Task: estimate the optB88-vdW result for trigonal ZrSe2 (space group P-3m1).
Answer: bulk elastic modulus 33 GPa

Task: estimate the HSE06@PBE result for cubic perovskite RbZnF3.
Answer: calculated minimum direct band gap 7.468 eV

Q: What does DFT-PBE give for hexagonal Mn2SeTe (space group P-6m2) (+1.2% biaxial strain in the (0001) plane)?
A: The out-of-plane strain normal to (0001) is -0.939 %.

Q: What does DFT-PBEsol give for fluorite-type AuAl2?
A: The elastic stiffness constant C44 is 53.04 GPa, the VRH Poisson's ratio is 0.339, the longitudinal sound speed in the polycrystalline material is 4.715 km/s, the shear sound speed (polycrystalline) is 2.329 km/s and the Debye temperature (elastic) is 297.1 K.
When it is measured, the Debye temperature is 297 K (CaF2 type, calorimetric, from 1.4-4.2 K heat capacity, low-temperature calorimetry).